Calculations on Ti4GeN2 (Cmcm, orthorhombic) (temperature: 800) with PET-MAD, anharmonic (SCPH), on a structure that the potential relaxed and DFT didn't yield a lowest static mode wavenumber in the superlattice at 800 K from SCPH using a machine-learned force field of 91 cm-1, a static frequency of the softest cell-doubling mode at 800 K (SCPH, machine-learned potential) of 102 cm-1, a static SCPH frequency of the lowest zone-center optical mode at 800 K using an MLIP of 113 cm-1, a lattice anharmonicity σ for thermal plus zero-point displacements at 800 K by SCPH with a machine-learning force field of 0.24, a volume at 800 K from SCPH with a machine-learned potential of 12.58 Å³/atom and a F_vib(800 K, SCPH, MLIP) of -131.4 meV atom⁻¹.